When Ga2AlNAs2 (Imm2) is calculated with DFT (PBE), the a is 3.743 Å, the lattice parameter b is 3.833 Å, the lattice parameter c is 15.65 Å, the density is 4.887 g/cm^3, the average distance from each atom to its closest neighbor is 2.243 Å and the minimum atomic pair distance r_min is 2.033 Å.